Ag at the Σ3(111)[1-10] coherent twin boundary in fcc Cu, substitutional (Cu replaced), solute loading 1.51 atoms per nm² by r2SCAN meta-GGA (remark: the solute's site lies off the boundary plane) -> minimum Ag–Cu separation 2.58 angstrom, net Bader charge of the Ag solute atom -0.17 e, expansion normal to the boundary relative to the clean boundary 0.05 angstrom